{"compound": "thermal ALD of Ir on Ir(111) using sequential pulses of Ir(Me-amd)(CO)2, NH3 and H2", "system": "doses: 10 Pa for 2 s then 100 Pa for 10 s then 100 Pa for 10 s, with 5 s purges, Me-amd: N,N'-dimethylacetamidinate", "method": "a mean-field microkinetic model on rev-vdW-DF2 (worse than guessing on published processes)", "remark": "this model missed its lab check; the model has no sink for the precursor's carbon, so any that stays limits growth; no growth of Ir; that may be false, as this functional puts deposition too far uphill", "net growth per cycle (GPC) of Ir at 100 °C [atoms/nm²]": 0.023}